Simulation summary

[crystal optics for second-harmonic generation (r2SCAN+rVV10's bands, shifted to HSE06's gap)] B2 O5 Zn2 [Cm], wavelength: 532: walk-off of the best phase-matched direction at 532 nm = 1.9 degrees, birefringence at 532 nm = 0.091, shortest phase-matched harmonic = 244 nm
[r2SCAN+rVV10] Sb1 Se3 Si1 [R3̄]: volume = 26.4 Å³ per atom